DFT results

At the r2SCAN meta-GGA level, carbon at an interstitial site (Cᵢ) in monoclinic HfO₂ (charge state +4) (remark: such values missed their lab check) shows an O 1s binding energy shift from the defect-free crystal in the initial-state approximation, for one atom 2.9 Å from the defect centre (highest value of 3 site types at this distance) of 0.79 eV, an oxygen 1s initial-state core-level shift (CLS) in binding energy with respect to the pristine crystal, for the one atom with the lower value among 2 inequivalent types 3.2 Å from the center of the defect of 0.78 eV, an initial-state ΔE_B(O 1s) w.r.t. perfect crystal (one atom at r = 3.2 Å from defect center, higher-valued of 2 site types at this r) of 0.92 eV, an oxygen 1s initial-state core-level shift (CLS) in binding energy with respect to the pristine crystal, for the one atom with the lower value among 2 inequivalent types 3.3 Å from the center of the defect of 0.72 eV, an initial-state ΔE_B(O 1s) w.r.t. perfect crystal (one atom at r = 3.3 Å from defect center, higher-valued of 2 site types at this r) of 0.88 eV and an initial-state O 1s BE shift vs. pristine bulk (one atom, 3.6 Å from defect center) of 1.03 eV.
At the r2SCAN meta-GGA level, a defect pair of a tin dopant on a zinc site and a copper dopant on a zinc site (Sn_Zn–Cu_Zn) in ZnO (charge state +1) (remark: such values missed their lab check) shows an initial-state O 1s BE shift vs. pristine bulk (one atom, 1.2 Å from defect center) of 1.07 eV, an initial-state O 1s BE shift vs. pristine bulk (one atom, 1.9 Å from defect center) of 0.23 eV, a mean initial-state O 1s binding energy shift of 2 atoms at 2.9 Å from the defect centre, relative to the pristine crystal of 1.37 eV, a mean initial-state O 1s binding energy shift of 2 atoms at 3.0 Å from the defect centre, relative to the pristine crystal of 0.21 eV, an initial-state O 1s BE shift vs. pristine bulk (one atom, 3.6 Å from defect center) of 1.25 eV and an initial-state O 1s BE shift vs. pristine bulk (one atom, 4.3 Å from defect center) of 0.27 eV.
According to r2SCAN meta-GGA, a defect pair of a germanium dopant on a silicon site and a boron dopant on a silicon site (Ge_Si–B_Si) in alpha-quartz SiO₂ (P3₂21) (charge state -1) (remark: such values missed their lab check) has an initial-state O 1s BE shift vs. pristine bulk (one atom, 0.7 Å from defect center) of -1.59 eV, an initial-state O 1s BE shift vs. pristine bulk (one atom, 2.0 Å from defect center) of -1.88 eV, an oxygen 1s initial-state core-level shift (CLS) in binding energy with respect to the pristine crystal, for the one atom with the lower value among 2 inequivalent types 2.4 Å from the center of the defect of -1.94 eV, an initial-state ΔE_B(O 1s) w.r.t. perfect crystal (one atom at r = 2.4 Å from defect center, higher-valued of 2 site types at this r) of -0.78 eV, an initial-state O 1s BE shift vs. pristine bulk (one atom, 2.6 Å from defect center) of -1.93 eV and an initial-state O 1s BE shift vs. pristine bulk (one atom, 2.7 Å from defect center) of -0.80 eV.
According to r2SCAN meta-GGA, a defect pair of a vacancy on the oxygen sublattice and a magnesium dopant on an aluminum site (V_O–Mg_Al) in corundum (Al₂O₃) (charge state +1) (remark: such values missed their lab check) has an O 1s BE shift vs. defect-free bulk in the initial-state approximation (single atom 2.9 Å from the defect centre, 2nd highest in value of 3 environments at this distance) of 0.64 eV, an O 1s binding energy shift from the defect-free crystal in the initial-state approximation, for one atom 2.9 Å from the defect centre (highest value of 3 site types at this distance) of 0.76 eV, an initial-state O 1s BE shift vs. pristine bulk (one atom, 3.0 Å from defect center) of 0.61 eV, an initial-state O 1s BE shift vs. pristine bulk (one atom, 3.3 Å from defect center) of 0.91 eV, an initial-state O 1s BE shift vs. pristine bulk (one atom, 3.4 Å from defect center) of 0.90 eV and an initial-state O 1s BE shift vs. pristine bulk (one atom, 4.5 Å from defect center) of 0.68 eV.
According to r2SCAN meta-GGA, a defect pair of hydrogen at an interstitial site and hydrogen at an interstitial site (Hᵢ–Hᵢ) in anatase (TiO₂) (charge state +2) (remark: such values missed their lab check) has a mean initial-state O 1s binding energy shift of 2 atoms at 1.6 Å from the defect centre, relative to the pristine crystal of 0.93 eV, a mean initial-state O 1s binding energy shift of 4 atoms at 2.3 Å from the defect centre, relative to the pristine crystal of 0.09 eV, a mean initial-state O 1s binding energy shift of 2 atoms at 3.2 Å from the defect centre, relative to the pristine crystal of 0.16 eV, a mean initial-state O 1s binding energy shift of 2 atoms at 4.2 Å from the defect centre, relative to the pristine crystal of 0.29 eV, a mean initial-state O 1s binding energy shift of 2 atoms at 4.3 Å from the defect centre, relative to the pristine crystal of 0.29 eV and a mean initial-state O 1s binding energy shift of 2 atoms at 5.6 Å from the defect centre, relative to the pristine crystal of 0.27 eV.
At the r2SCAN meta-GGA level, a defect pair of a vacancy on the oxygen sublattice and an aluminum dopant on a hafnium site (V_O–Al_Hf) in ordered Hf₀.₅Zr₀.₅O₂ (Pc) (polar orthorhombic polymorph, (001) planes occupied alternately by hafnium and zirconium, defect of net charge +1 at the oxygen position 2.04 to 2.13 Å from 2 Hf and 2.17 Å from 1 Zr) (remark: such values missed their lab check) shows an initial-state O 1s BE shift vs. pristine bulk (one atom, 5.0 Å from defect center) of 0.35 eV and an initial-state O 1s BE shift vs. pristine bulk (one atom, 5.1 Å from defect center) of 0.40 eV.
According to r2SCAN meta-GGA, a defect pair of hydrogen at an interstitial site and a vacancy on the oxygen sublattice (Hᵢ–V_O) in InGaZnO₄ (P2/m) (host with row-type Ga–Zn order, defect in charge state +1 on the O site (neighbors: 2 Ga at 1.88–2.15 Å, 2 Zn at 1.97 Å)) (remark: such values missed their lab check) has an initial-state O 1s BE shift vs. pristine bulk (one atom, 4.4 Å from defect center) of 0.61 eV.
At the r2SCAN meta-GGA level, a defect pair of fluorine at an interstitial site and a germanium dopant on an indium site (Fᵢ–Ge_In) in bixbyite In₂O₃ (q = 0, In site (6 × O, 2.18 Å)) (remark: such values missed their lab check) shows an initial-state O 1s BE shift vs. pristine bulk (one atom, 0.8 Å from defect center) of -0.27 eV, an initial-state O 1s BE shift vs. pristine bulk (one atom, 2.3 Å from defect center) of 0.25 eV, an oxygen 1s initial-state core-level shift (CLS) in binding energy with respect to the pristine crystal, for the one atom with the lower value among 2 inequivalent types 2.7 Å from the center of the defect of -0.13 eV, an initial-state ΔE_B(O 1s) w.r.t. perfect crystal (one atom at r = 2.7 Å from defect center, higher-valued of 2 site types at this r) of 0.25 eV, an initial-state O 1s BE shift vs. pristine bulk (one atom, 2.8 Å from defect center) of 0.03 eV and an initial-state O 1s BE shift vs. pristine bulk (one atom, 3.0 Å from defect center) of 0.18 eV.
According to r2SCAN meta-GGA, a zirconium dopant on a lanthanum site (Zr_La) in hexagonal La₂O₃ (charge state +1) (remark: such values missed their lab check) has an O 1s BE(defective) − BE(pristine), initial state only, 2-atom mean for the lower-valued of 2 kinds of site at 2.1 Å from the defect centre of 0.21 eV, an initial-state ΔE_B(O 1s) w.r.t. perfect crystal (one atom at r = 2.1 Å from defect center, higher-valued of 2 site types at this r) of 0.42 eV, a mean initial-state O 1s binding energy shift of 3 atoms at 2.2 Å from the defect centre, relative to the pristine crystal of 0.24 eV and an initial-state O 1s BE shift vs. pristine bulk (one atom, 3.2 Å from defect center) of -0.03 eV.
At the r2SCAN meta-GGA level, an arsenic dopant on an oxygen site (As_O) in β-Ga₂O₃ (C2/m) (charge state -1, at the O site coordinated by 3 Ga at 1.84–1.94 Å) (remark: such values missed their lab check) shows an oxygen 1s initial-state core-level shift (CLS) in binding energy with respect to the pristine crystal, for the one atom with the lower value among 2 inequivalent types 2.8 Å from the center of the defect of -0.81 eV, an initial-state ΔE_B(O 1s) w.r.t. perfect crystal (avg. of 2 atoms at r = 2.8 Å from defect center, higher-valued of 2 site types at this r) of -0.60 eV, an initial-state O 1s BE shift vs. pristine bulk (one atom, 2.9 Å from defect center) of -0.80 eV, an initial-state O 1s BE shift vs. pristine bulk (one atom, 3.0 Å from defect center) of -0.66 eV, an O 1s BE(defective) − BE(pristine), initial state only, 2-atom mean for the lower-valued of 2 kinds of site at 3.2 Å from the defect centre of -0.43 eV and an initial-state ΔE_B(O 1s) w.r.t. perfect crystal (one atom at r = 3.2 Å from defect center, higher-valued of 2 site types at this r) of -0.38 eV.
According to r2SCAN meta-GGA, interstitial H in rhombohedral LaAlO3 (R-3c) (charge -1) (remark: such values missed their lab check) has a mean initial-state O 1s binding energy shift of 4 atoms at 2.1 Å from the defect centre, relative to the pristine crystal of -0.23 eV, a mean initial-state O 1s binding energy shift of 2 atoms at 3.2 Å from the defect centre, relative to the pristine crystal of -0.14 eV and a mean initial-state O 1s binding energy shift of 3 atoms at 3.3 Å from the defect centre, relative to the pristine crystal of -0.11 eV.
According to r2SCAN meta-GGA, a palladium dopant on a zirconium site (Pd_Zr) in monoclinic ZrO₂ (charge state 0) (remark: such values missed their lab check) has an initial-state O 1s BE shift vs. pristine bulk (one atom, 2.9 Å from defect center) of -0.64 eV, an initial-state O 1s BE shift vs. pristine bulk (one atom, 3.5 Å from defect center) of 0.02 eV and an initial-state O 1s BE shift vs. pristine bulk (one atom, 3.7 Å from defect center) of 0.05 eV.